an isolated pair of neutral Si and Mo atoms, lowest electronic state found, relative to the separate atoms by scalar-relativistic MP2 (remark: not checked against measurements) => pair potential V(r) at r = 0.25 Å 6585.9 eV, pair potential V(r) at r = 0.3 Å 4301.5 eV, pair potential V(r) at r = 0.35 Å 2975.4 eV, pair potential V(r) at r = 0.4 Å 2145.1 eV, pair potential V(r) at r = 0.45 Å 1551.8 eV, pair potential V(r) at r = 0.5 Å 1127.7 eV
gaseous WO2Me, name: methyldioxotungsten by binary-encounter-Bethe (BEB) theory on Hartree-Fock orbitals with an ωB97M-V threshold (remark: not checked against measurements; Hartree-Fock's electronic state may differ from DFT's) => maximum total ionisation cross section by electron impact 9.45 Å², electron impact energy at maximum σ_ion 86 eV
the gas-phase ion-pair formation e⁻ + TaFCl → TaF⁺ + Cl⁻ + e⁻ by ωB97M-V//ωB97X-D3(BJ) (remark: not checked against measurements; a ground state's spin is unsure) => reaction threshold energy from thermochemistry at 0 K 8.98 eV
β-phase ZrF4(-111), reaction Zr* + 4 F* + 3 CH4(g) → Zr vacancy + ZrF(CH3)3(g) + 3 HF(g) at a top Zr atom (originally bonded to 6 F), 1.80 nm² surface cell by HSE06-D3(BJ)//r2SCAN+rVV10 (remark: r2SCAN+rVV10 missed its lab check on which materials etch) => ΔE_overall per atom removed 9.48 eV
Fe–Ir pair (neutral atoms, isolated), putative electronic ground state by scalar-relativistic r2SCAN => highest occupied molecular orbital (HOMO) energy at r = 1.3 Å -3.83 eV, highest occupied molecular orbital (HOMO) energy at r = 1.4 Å -3.92 eV, highest occupied molecular orbital (HOMO) energy at r = 1.5 Å -4.49 eV, highest occupied molecular orbital (HOMO) energy at r = 1.6 Å -4.55 eV, highest occupied molecular orbital (HOMO) energy at r = 1.8 Å -4.72 eV, highest occupied molecular orbital (HOMO) energy at r = 2 Å -4.29 eV
[Zn(C2H3N3)(H2O)5]2+ in water, octahedral, singlet, ligand bound by 1 ring N, protonated at ring N; ligand, in any protonation state: 1,2,4-triazole by B3LYP-D4/C-PCM with no outer waters => Zn–N(ring) distance 2.074 Å, minimum Zn–O(H2O) bond distance 2.146 Å, length of the longest zinc–water bond 2.154 Å
clean Si(001)-2×1, band of the umbrella of SiH3 bonded to Si (mixed with the wag of SiH2 bonded to C and Si; one mode per cell) at the reacting site after the step Si2H6(g) → Si2H5* + H* (at the two atoms of one dimer (bare Si and bare C)), 2.4 nm² cell by rev-vdW-DF2 (remark: not checked against measurements; the product may have lower forms) => IIR per cell (E ⊥ surface) 0.3 km/mol
oxygen vacancy (V_O) close to the interface between amorphous HfO2 and amorphous In3GaZn2O8, 1.7 Å from interface 1 in a-In3GaZn2O8, coordinated by 1 Ga, 2 In and 1 Zn by HISS (remark: one site in one model; a metastable level in HSE06; the glass itself may hold the carrier; a nearby site is lower; a lower state of another sort isn't counted; a lower structure may be missing; the same calculation in HSE06 missed its lab check) => (+2/+1) charge transition level above the VBM of amorphous In3GaZn2O8 2.79 eV
(11-20) face of alpha-AlF3, reaction Al* + NH3(g) → Al(NH3)* at a top Al atom (originally bonded to 5 F), 1.39 nm² surface cell by HSE06-D3(BJ)//r2SCAN+rVV10 (remark: not checked against measurements) => ΔE_uptake of the ligand -2.15 eV
interstitial O in amorphous InGaZnO4 of low density (5.24 g/cm³), at a site where it rests at charge 0 as a peroxide ion, with O bonded to Ga at 1.94 Å, Ga at 1.97 Å, and O bonded to Zn at 1.97 Å, In at 2.34 Å, Fermi level at the conduction band minimum, against ½O2 by DD-PBE0 (remark: a learned potential made the glass; not checked against measurements, and a related check on crystals missed; a single hole may be bound too weakly; one site in one model; includes a lasting rearrangement of the glass) => formation energy in charge state -1 -0.36 eV
wurtzite AlN (space group P6_3mc, no. 186), N monovacancy next to S replacing N, most stable configuration on the diffusion path by PBEsol (remark: the pair may not be bound; a rival form or path lies close; not checked against measurements) => algebraically smallest eigenvalue of Pij, the elastic dipole tensor, in the +2 charge state with EF at the valence-band edge (positive if the crystal expands) 8.5 eV, middle eigenvalue of the elastic dipole tensor, charge state +2, EF at the valence band maximum (positive for lattice expansion) 9.0 eV, highest principal component of the elastic dipole tensor, P_max (charge state +2, Fermi level at the valence band maximum, positive for expansion of the host) 23.8 eV
Rh (space group Fm-3m, no. 225), vacancy-mediated jump of one Pd solute atom into an adjacent vacant Rh site, jump vector (0, 0.5, 0.5) in fractional coordinates, jump length 2.69 Å by PBEsol (remark: not checked against measurements) => forward hop barrier 1.48 eV
H-loss channel forming ZrF⁻ in DEA to gaseous ZrHF by PBE0-D3(BJ)//ωB97X-D3(BJ) (remark: not checked against measurements) => reaction threshold energy from thermochemistry at 0 K 2.14 eV
aqueous-phase reaction of the HF2⁻ anion with the cyclic silicon nitride cluster Si(NH2)2NH(SiH2NH) that breaks the Si–N bond of Si(NH2)2-NH, with 3 extra explicit water molecules and 1 M etchant, via an associative route by B3LYP-D4/C-PCM (remark: this method missed its lab check; ωB97M-V's Si-N barriers are far below those from measured etch rates) => ΔG at 25 °C from the lower to the upper of the two points defining the ωB97M-V barrier 39.6 kJ/mol
SiH3(NMe2) adsorbed on bare rutile SnO2(110), molecular adsorption, coverage 0.78 nm⁻² by r2SCAN+rVV10 (remark: at best metastable, as a reacted form is lower in r2SCAN+rVV10) => E_def(surface) 0.78 eV, adsorbate deformation energy 2.06 eV, interaction energy of the deformed adsorbate and surface -4.80 eV, nonlocal dispersion contribution to the adsorption energy -0.53 eV
ionizing collision of an electron with a free TeBr4 molecule producing TeBr3 + Br⁺ + 2e by B2GP-PLYP-D3(BJ)//ωB97X-D3(BJ) (remark: not checked against measurements) => reaction threshold energy from thermochemistry at 0 K 13.49 eV
aqueous cleavage of the In-O bond of In(OH)2(H2O)-OSn(OH)3 (a cluster model of an oxide of In, Ga, Zn or Sn, such as IGZO or ITO) by HF with H3O⁺, 3 extra explicit H2O, [preassociated etchant] = 1 M, via initial coordination of the entering group to the metal by r2SCAN-D4/SMD//B3LYP-D4 (remark: this method missed its lab check; the change with temperature is unreliable; the metal has fewer neighbors than in many solids, so may react far more easily than its film; the metal may hold too few waters; ωB97M-V's barriers on metals are below measured ones; forms with a further bridge, which can be much lower, were left out) => lg(k/s⁻¹) per bond from Eyring theory at 80 °C and c(preassociated etchant) = 1 mol/L 5.2
clean C54 TiSi2(001) surface, surface Ti atom (bonded to 8 Si, and to I of the adsorbate; 0.1 Å above the adsorbate-free surface's top heavy atom; one of 2 alike) beside reacted SiH2I2 (split into SiH2 (on Si and Ti) and 2 × I (on Ti)), coverage = 0.64/nm2 by r2SCAN+rVV10 (remark: the thin slab distorts; the surface is metastable, as it has a lower form; other products may be lower) => minimum bond distance r_min(Ti–Si) 2.62 Å, Ti-Si bond length (max) 2.89 Å, r(Ti_surf–I_ads) 2.66 Å
methylated amorphous SiO2 (a model of SiOCH), with 2.8 Si-CH3 and 1.4 OH per nm², methanesulfonic acid adsorbed, 1.45 nm² cell, gas at 10 Pa by transition-state theory on r2SCAN+rVV10 (remark: not checked against measurements; one patch of a glass that a learned potential made; the slab may have a lower form) => log10(equilibrium coverage) of the molecularly adsorbed species at 250 °C, as a fraction of sites and with reactions neglected -4.9
gas-phase reaction Hf(MeCp)2(CH3)2 + HOSiH2OSiH2OH → Hf(OSiH2OSiH2OH)(MeCp)(CH3)2 + MeCpH, second reactant: a molecular model of a pair of neighbouring silanols; surface modeled: silica; MeCpH: 1-methylcyclopentadiene by ωB97X-D3(BJ) (remark: the new group bends back onto the metal, which a surface may not allow) => Hf-O bond length in the first product (bond formed by the reaction) 2.00 Å, Mayer bond index for the Hf-O bond formed in the first product 0.87, Hirshfeld charge of Hf in the first product 0.64 e
initially clean Ge(100)-p(2×2) with buckled dimers after adsorption of 1.6 N atoms per nm², 1.28 nm² surface cell by RPBE//r2SCAN+rVV10 (remark: a rebuilt layer, which a real surface needn't reach; r2SCAN+rVV10 missed its lab check on level shifts) => vacuum-level shift ΔE_vac from the unmodified surface, with the slab-interior potential as reference -0.03 eV
TaC (space group Fm-3m, no. 225), diffusion of interstitial Li by RPBE on r2SCAN geometries (remark: not checked against measurements) => migration barrier in all three dimensions 1.79 eV, solution energy at the highest saddle point, relative to bulk Li 6.27 eV
hcp Ti, V_Ti-mediated Zr_Ti diffusion, path: the lowest for long-range travel by r2SCAN => migration energy 0.63 eV
Mn solute at the Σ9 (111)/(-1-15)[1-10] asymmetric tilt GB in fcc Cu, solute replacing Cu at 3.4 Å from the GB plane, coverage of 1 atom per 1.00 nm² by r2SCAN (remark: this method missed its lab check) => energy of the segregated solute minus that of the solute on a substitutional site in bulk Cu -0.09 eV